First-principles data

crystal & space group & case & theory & remark & net magnetic moment [μB/atom] \\
\hline
monoclinic VTiO$_4$ & C2/m & (001) face, film 6.2 angstroms in thickness & MVS & - & 0.17 \\
tetragonal MnGe$_4$Se$_5$ & I4 & (100) face, film 8.7 angstroms in thickness & optPBE-vdW & - & 0.50 \\
Co$_5$Fe & - & slab cut parallel to the (010) plane, with a thickness of about 10 Å & vdW-DF2 & - & 1.81 \\
trigonal FeRuSrO$_6$ & P312 & (11-20) face, film 7.6 angstroms in thickness & DFT (PBEsol) & doubtful & 0.30 \\
tetragonal Ni$_2$PdPtFe$_2$ & P4/mmm & (101) face, film 7.7 angstroms in thickness & DFT (r2SCAN) & - & 1.43 \\
monoclinic Cu$_2$Sr$_3$BaSi$_4$O$_{14}$ & Cm & - & DFT (PBEsol) & - & 0.08 \\
cubic GaCoRuGe & F-43m & (110) face, film 4.2 angstroms in thickness & DFT (r2SCAN) & doubtful & 0.36 \\
CrAl4 & I4/m & (101) surface, 12.1 Å film & DFT (LDA) & - & 0.13 \\
tetragonal MnCuCs$_2$Cl$_6$ & I4/mmm & - & DFT (r2SCAN) & - & 0.40 \\
cubic AlCuCoRu & F-43m & (110) face, film 4.1 angstroms in thickness & DFT (r2SCAN) & - & 0.73 \\
thorium monoantimonide (ThSb) & - & slab cut parallel to the (110) plane, about 11 Å thick, with gadolinium in place of the outermost thorium & hybrid DFT (HSE06) & - & 1.99 \\
orthorhombic Al$_5$Cu$_2$CoRu & Imm2 & - & DFT (r2SCAN) & - & 0.21 \\
monoclinic NiFeSe$_4$ & P2$_1$/c & (001) face, film 11.5 angstroms in thickness & DFT (LDA) & - & 0.04 \\
tetragonal GaNiPdMn & I-4m2 & (100) face, film 9.5 angstroms in thickness & DFT (LDA) & - & 1.03 \\
cubic AlFeRuTi & F-43m & (110) face, film 6.3 angstroms in thickness & DFT (PBEsol) & - & 0.26 \\
cubic RuRb$_2$I$_6$ & Fm-3m & (111) face, film 19.1 angstroms in thickness & hybrid DFT (HSE06) & - & 0.22 \\
tetragonal Ni$_3$Pt$_2$Fe$_3$Mn$_2$ & P4mm & (110) face, film 3.7 angstroms in thickness & hybrid DFT (HSE06) & not the ground state & 2.23 \\
Hf3Mn2Fe & P4/mmm & (101) surface, 11.8 Å film & vdW-DF2 & - & 0.34 \\
orthorhombic Cu$_4$Pt$_2$Co & Immm & (100) face, film 5.3 angstroms in thickness & DFT (PBEsol) & - & 0.31 \\
rhombohedral RuPdF$_6$ & R-3 & (10-10) face, film 4.3 angstroms in thickness & DFT (PBEsol) & - & 0.25 \\
Ni$_6$PdFe$_2$ & - & slab cut parallel to the (001) plane, ~7 Å thick, indexed on the ordered crystal's axes & DFT (r2SCAN) & - & 1.22 \\
Y2Ni2Se & R-3m & (10-11) surface, 13.4 Å film & DFT (LDA) & - & 0.00 \\
trigonal U$_2$AsN$_2$ & P-3m1 & - & hybrid DFT (HSE06) & - & 0.60 \\
tetragonal Ni$_2$PtFe & I-4m2 & (100) face, film 5.4 angstroms in thickness & hybrid DFT (HSE06) & - & 1.42 \\